formula  case  theory  remark  result
InP (F-43m) at 6.25% Sb occupancy of the P site (1.2×10²¹ Sb atoms per cm³)  ordered neutral dopants, r2SCAN+rVV10 lattice parameters of the pristine host, spin-orbit coupling neglected  HSE06 on r2SCAN geometries  not checked against measurements  electron–dopant scattering potential (rms matrix element × cell volume) for states 1.07 Å⁻¹ apart and 0.81 eV from the band edge 46 eV Å³
InGaZnO4 (R3m) with Si on 4% of the Zn sites (4.9×10²⁰ cm⁻³)  crystal with Ga and Zn in separate layers, periodic array of neutral dopants, at the undoped r2SCAN lattice, site symmetry m, no spin-orbit coupling  LAK on r2SCAN geometries  not checked against measurements  electron–dopant scattering potential (rms matrix element × cell volume) for states 0.50 Å⁻¹ apart and 0.80 eV from the band edge 54 eV Å³
F_O-doped cubic SrTiO3 (Pm-3m) at 4.17% O-site occupancy (2.1×10^21 cm^-3)  periodic dopants in charge state q = 0, undoped lattice parameters from r2SCAN, w/o SOC  TASK on r2SCAN geometries  not checked against measurements; forms that distort the whole host were lower  electron–dopant scattering potential (rms matrix element × cell volume) for states 0.80 Å⁻¹ apart and 0.09 eV from the band edge 9 eV Å³
α-Ga2O3:Ce (R-3c) with 1.56% of Ga replaced by Ce (6.5 × 10^20 cm^-3)  periodic dopants in charge state q = 0, undoped lattice parameters from r2SCAN, w/o SOC  LAK on r2SCAN geometries  not checked against measurements; dopant states pin the Fermi level, so the carrier count is an estimate  electron–dopant scattering potential (rms matrix element × cell volume) for states 0.59 Å⁻¹ apart and 1.04 eV from the band edge 36 eV Å³